formula; space group; method; maximum phonon energy ħω_max (r²SCAN) [1/cm]; lowest cell-doubling phonon frequency (r2SCAN, negative if imaginary) [1/cm]; upper-to-lower edge frequency ratio of the lowest phonon band gap (r2SCAN, 1 if no gap); r2SCAN harmonic volumetric specific heat at 298 K [MJ/(m³·K)]
Co2 Ga3 Mn1; P4/mmm, no. 123; r²SCAN, harmonic; 284; 54; 1; 3.116